Computed values

We ran SevenNet-0 (machine-learned potential) on Hg₂SeTe (P3m1, trigonal) and found that its G_Hill is 6.52 GPa, its E_VRH is 18.45 GPa, its elastic stiffness coefficient c11 is 44.59 GPa, its elastic stiffness coefficient c12 is 34.25 GPa, its elastic stiffness coefficient c13 is 29.62 GPa and its elastic stiffness coefficient c33 is 50.29 GPa.

We ran PET-OMAD-S (machine-learned potential) on YSc₂N₃ (Immm, orthorhombic) and found that its G_Hill is 141.0 GPa, its E_VRH is 338.3 GPa, its isotropic Poisson ratio (VRH) is 0.200, its longitudinal acoustic velocity (polycrystalline average) is 8.666 km/s, its v_t (polycrystal) is 5.308 km/s and its Debye temperature (elastic) is 757.5 K.

When Ba₂SrHf₃O₉ (P4/mmm, tetragonal) is calculated with SevenNet-0 (machine-learned potential), the G_Hill is 96.85 GPa, the E_VRH is 242.8 GPa, the isotropic Poisson ratio (VRH) is 0.253, the longitudinal acoustic velocity (polycrystalline average) is 6.095 km/s, the v_t (polycrystal) is 3.504 km/s and the Debye temperature (elastic) is 473.8 K.

We ran MACE-MPA-0 (machine-learned potential) on InB₅P₂Sb₄ (P3m1, trigonal) and found that its G_Hill is 42.06 GPa, its E_VRH is 111.9 GPa, its elastic stiffness coefficient c11 is 171.3 GPa, its elastic stiffness coefficient c12 is 79.95 GPa, its elastic stiffness coefficient c13 is 74.35 GPa and its elastic stiffness coefficient c33 is 190.5 GPa.

When diamond-cubic Ge (Fd-3m) is calculated with MACE-MPA-0 (machine-learned potential), the G_Hill is 42.40 GPa, the E_VRH is 106.7 GPa, the elastic stiffness coefficient c11 is 112.2 GPa, the elastic stiffness coefficient c12 is 53.98 GPa, the elastic stiffness coefficient c44 is 54.55 GPa and the isotropic Poisson ratio (VRH) is 0.258. In experiments on Ge (Fd-3m), the shear modulus is 54.8 GPa, the Young's modulus is 128 GPa, the C11 is 129.2 GPa (diamond, single crystal), the C12 is 48 GPa (diamond), the C44 is 68 GPa (single crystal, 298 K, adiabatic) and the Poisson's ratio is 0.28.

We ran SevenNet-l3i5 (machine-learned potential) on Ni₂WSn (Fm3̄m, cubic) and found that its G_Hill is 40.15 GPa, its E_VRH is 113.1 GPa, its elastic stiffness coefficient c11 is 229.3 GPa, its elastic stiffness coefficient c12 is 193.1 GPa, its elastic stiffness coefficient c44 is 67.83 GPa and its isotropic Poisson ratio (VRH) is 0.408.

We ran optB88-vdW on Sn2SeTe (R-3m) and found that its G_Hill is 28.47 GPa, its E_VRH is 70.88 GPa, its elastic stiffness coefficient c11 is 82.55 GPa, its elastic stiffness coefficient c12 is 22.16 GPa, its elastic stiffness coefficient c13 is 34.80 GPa and its elastic stiffness coefficient c33 is 67.81 GPa.

We ran MACE-MPA-0+D3(BJ) (machine-learned potential) on MgCdZn2O4 (Amm2) and found that its G_Hill is 23.69 GPa, its E_VRH is 65.96 GPa, its isotropic Poisson ratio (VRH) is 0.392, its longitudinal acoustic velocity (polycrystalline average) is 5.156 km/s, its v_t (polycrystal) is 2.173 km/s and its Debye temperature (elastic) is 305.6 K.